Within r²SCAN, substitutional Re on the Ta site (Re_Ta) in trirutile MgTa2O6 (1 in 8) (remark: doubtful) is found to have a ΔE_sub of 5.77 eV. Within HSE, Ca5 O6 Sr1 (010) (C2/m) (5.1 Å film) is found to have an EA of 1.62 eV. A neutral Li interstitial in Ga3AlP2As2 (Pm) (32-atom cell, from the pure elements) was studied in WC (remark: doubtful: it includes the strain energy of another functional's geometry), where its formation enthalpy equals 0.66 eV. Within HSEsol, Al1 Au4 Mg2 Sr1 (10-10) (R-3m) (5.2 Å film) is found to have a calculated band gap of 0.00 eV. Pt1 Y5 Zn4 (P4/mmm) was studied in HSEsol, where its density of states N(E) averaged over approximately EF ± 0.2 eV equals 0.646 states/eV per atom. Within r2SCAN+D3(BJ), a free-standing 2D crystal of Al2 Mg2 Se3 Te2 (P-3m1) (1 layer) is found to have an electron effective mass m* of 0.27 m_e. Within HSE, Sb2 Zn1 Zr6 (10-10) (P-62m) (13.2 Å film) is found to have a calculated band gap of 0.00 eV. A neutral Y vacancy in Y2Ir4GaGe3 (P-4m2) (30-atom cell) was studied in optPBE-vdW, where its density of states N(E) averaged over approximately EF ± 0.4 eV equals 0.464 states/eV per atom. Within MS0, Ca1 Ge1 P1 Rh2 (100) (I4mm) (6.0 Å film) (remark: doubtful: it includes the strain energy of another functional's geometry) is found to have a specific surface energy of 1.43 J m⁻². Within r²SCAN, substitutional Ti on the Ta site (Ti_Ta) in K2 O6 Ru1 Ta1 (Fm-3m) (1 in 4) (remark: not the ground state; doubtful: the cells may be in different spin or electronic states, so their differences needn't come from the stated change) is found to have a density of states N(E) averaged over approximately EF ± 0.4 eV of 0.300 states/eV per atom, a spin polarisation of the electronic states near the Fermi level of 29.03 %, a net magnetic moment of the simulation cell (spin only) of 7.499 μB and a maximum local spin moment of 1.537 μB. Within r2SCAN+D3(BJ)-ATM, Al1 In1 S1 Te2 (Cm) (remark: doubtful) is found to have an electron effective mass m* of 0.25 m_e. Within GGA-PBEsol, substitutional Mn on the Co site (Mn_Co) in delafossite PtCoO2 (1 in 7) (remark: doubtful) is found to have a ΔE_sub of -0.87 eV.